Computed values

Q: What does PBEsol give for strontium disulfide(010) [#15] (slab thickness = 9.0 Å)?
A: The surface energy is 0.73 J/m2.

Q: What does SOGGA11 give for chalcopyrite zinc germanium diarsenide?
A: The B_0 is 70 GPa.

Task: estimate the HSE06 result for Fe5WSi4(110) [#123] (slab thickness = 7.7 Å) (remark: doubtful: it includes the strain energy of another functional's geometry).
Answer: surface energy 2.75 J/m2

Task: estimate the LDA result for Na2SnCl4 [#65].
Answer: heat of formation -1.60 eV atom⁻¹

Task: estimate the PBEsol result for Bi on the S site (BiS) in MgCdSSe [#26] (substituted fraction x = 1/8) (remark: doubtful).
Answer: calculated widest gap in the density of states around E_F 0.526 eV

Task: estimate the HSE12 result for Ti on the Ge site (TiGe) in α-cristobalite germanium(IV) oxide (substituted fraction x = 1/8).
Answer: calculated widest gap in the density of states around E_F 6.186 eV and calculated ε(lowest unoccupied) − ε(highest occupied) 6.186 eV
As measured, undoped GeO2 (rutile, P42/mnm) has a band gap of 4.6 eV.

Q: What does PBEsol give for NaLiBe2P2 [#164]?
A: The calculated bandgap energy is 1.43 eV.

Q: What does HSE06 give for Al substituting for Si (site 2 of 4) in Sn4Si4C5Ge3 [P1] (1 in 8)?
A: The DOS within ~0.4 eV of E_F is 0.049 states/eV per atom.

Q: What does PBEsol give for NbCuTe2 [#11]?
A: The cell volume per atom is 21.6 Å3/atom.

Task: estimate the HSE06 result for C on the N site (CN) in U2N2Te [#139] (substituted fraction x = 1/10).
Answer: total magnetization of the cell 19 Bohr magnetons and highest spin magnetic moment among all atomic sites 1.509 Bohr magnetons

Task: estimate the r2SCAN+D3(BJ)-ATM result for In3NSb2 [#119].
Answer: heat of formation 0.11 eV atom⁻¹

Q: What does HSE06 give for MgSc2Hf [#123]?
A: The DOS within ~0.2 eV of E_F is 0.627 states/eV per atom and the average v_F is 3.379 10⁵ m/s.

Task: estimate the HSE12s result for the (10-11) surface of Ag4Cu [R-3m] (9.8 Å film).
Answer: DOS within ~0.2 eV of E_F 0.264 states/eV per atom

Q: What does HSE06 give for nickel(II) stannate(0001) [#148] (slab thickness = 9.2 Å)?
A: The conduction band minimum below the vacuum level is 4.27 eV.

Task: estimate the r2SCAN result for Zn on the Ga site (ZnGa) (site 3 of 6) in Ga6P5Sb [#156] (substituted fraction x = 1/18).
Answer: substitutional energy 0.36 eV

Q: What does HSEsol give for the (10-10) surface of AuBi [P63/mmc] (4.0 Å film) (remark: doubtful: it includes the strain energy of another functional's geometry)?
A: The surface energy is 0.34 J/m2.